DFT results

formula  symmetry  system  theory  remark  electron effective mass [electron masses]
C₆H₆O₄  P2₁  -  rVV10  -  2.42
CCl₂N₂Sr₂  P3̄m1  -  r²SCAN  -  0.76
GaHSiSr  P3m1  biaxially strained by -1.2% in the (101̄0) plane  r²SCAN  -  0.28
Pb6SSeTe4  Cm  -  SCAN+rVV10  -  0.15
C₅H₄O₃  P2₁/c  at p = 8 GPa  rVV10  -  2.28
Ca₅O₄Se  C2/m  -  r²SCAN  doubtful  0.52
Co₂F₈NiSr  P2/m  -  PBEsol  not the ground state; doubtful: the gap is so narrow that the bands may be inverted  2.67
C₇H₃F₂N  P2₁/m  -  HSE06+D3  -  2.47
O₆PbSn₂Sr  I4̄2m  -  r²SCAN  -  0.39
Cd₄Se₇TeZn₄  Pmm2  +3% shear, axes [001] and [100]  PBEsol+D3  -  0.07
BCuSSe  P4̄  -  SCAN  -  0.48
HNbSSe  R3m  [112̄0] axis strained by -4.5%, remaining dimensions unchanged  HSE06+D3  doubtful  0.57
cubic perovskite PTO  -  -  PBEsol  doubtful  0.64
BaHIS  P6₃mc  -  r²SCAN  -  0.75
In₃S₆Sc  R3̄  -  vdW-DF-cx  -  0.15
C₂N₄O₄S₃  C2/c  -  r²SCAN+rVV10  -  2.87